We ran r2SCAN on a Si self-interstitial in diamond cubic elemental silicon (in the q = 0 charge state) (remark: such values missed their lab check; one k-point can split like atoms by about 0.3 eV; the frozen core may make Si's shifts 10 to 20% too large) and found that its Si 2p binding-energy shift from the defect-free crystal in the initial-state approximation (average of 2 atoms 1.2 Å from the defect center) is 0.23 eV, its Si 2p binding-energy shift from the defect-free crystal in the initial-state approximation (average of 2 atoms 2.3 Å from the defect center) is 0.46 eV, its Si 2p binding-energy shift from the defect-free crystal in the initial-state approximation (average of 2 atoms 2.8 Å from the defect center) is -0.08 eV, its Si 2p binding-energy shift from the defect-free crystal in the initial-state approximation (average of 2 atoms 3.5 Å from the defect center) is 0.27 eV, its Si 2p binding-energy shift from the defect-free crystal in the initial-state approximation (average of 2 atoms 3.6 Å from the defect center) is 0.18 eV and its Si 2p binding-energy shift from the defect-free crystal in the initial-state approximation (average of 2 atoms 4.0 Å from the defect center) is -0.03 eV.